a single In adatom on Ag(100) / RPBE (remark: the same calculation in r2SCAN+rVV10 missed its lab check on barriers) / E_d (hopping, easiest direction): 0.222 eV / surface exchange barrier: 0.431 eV